DFT results

Within DFT-PBEsol, Al lattice sites left vacant at random in cubic Al2Sc [Fd-3m, cubic] (5.9 defects per 100 lattice sites, i.e. 9% of the Al sublattice) is found to have a typical Sc–Sc nearest-neighbor distance of 3.18 Å, a typical nearest-neighbor distance from Sc to Al of 3.03 Å and a typical Al–Al nearest-neighbor distance of 2.63 Å.